{"formula": "strontium yttrium osmium oxide SrYOsO6", "sg": "P-31c", "xc": "r2SCAN", "volume per atom [Å3/atom]": 15.1}
{"formula": "calcium rhodium antimonide CaRh4Sb2", "sg": "P4_2/mnm", "xc": "r2SCAN", "principal component of the electric field gradient at the calcium site [×10²¹ V/m²]": -1.51, "η of the EFG at Ca": 0.63, "magnitude of CQ(Ca) [MHz]": 1.49, "highest pure quadrupole resonance frequency of calcium [MHz]": 0.306, "principal component of the electric field gradient at the rhodium site [×10²¹ V/m²]": -3.24, "η of the EFG at Rh": 0.94}